{"formula": "CuNi₂F₆", "sg": "C2/m", "xc": "PBE", "maximum local moment m_max [Bohr magnetons]": 1.55, "spontaneous magnetization [T]": 0.33}
{"formula": "FeNiPt2", "sg": "P4/mmm", "xc": "r2SCAN", "maximum local moment m_max [Bohr magnetons]": 3.48, "spontaneous magnetization [T]": 1.11, "absolute spin polarisation at the Fermi level [%]": 52}
{"formula": "Mn₆As₂Se₃", "sg": "R3m", "xc": "r2SCAN+rVV10", "maximum local moment m_max [Bohr magnetons]": 4.33, "spontaneous magnetization [T]": 0.00, "energy of the lowest non-ferromagnetic order relative to the ferromagnetic state [meV per magnetic atom]": -331}
{"formula": "RbCuFeF6", "sg": "P1", "xc": "r2SCAN+rVV10", "maximum local moment m_max [Bohr magnetons]": 3.95, "spontaneous magnetization [T]": 0.00, "energy of the lowest non-ferromagnetic order relative to the ferromagnetic state [meV per magnetic atom]": -54}